Computed values

Compound  System  Functional  Remark  Energy of adsorption, negative when adsorption is favorable [eV]
ZnEt2 adsorbed on Si0.5Ge0.5(100), with OH on each dimer's Si and H on its Ge, on alternate sides of the row  coverage 0.82 per nm², intact  rev-vdW-DF2//r2SCAN+rVV10  not checked against measurements; one random arrangement of the alloy; at best metastable, as a reacted form is lower in r2SCAN+rVV10  -0.66